DFT results

BaScAuSe₃(010) surface in P2₁/m, 4.1 Å film; DFT (r2SCAN); CBM depth below vacuum 3.46 eV
KCuCl₂, (11-20) film, about 10 Å thick (on the ordered crystal's own axes); hybrid DFT (HSE06); CBM depth below vacuum 1.74 eV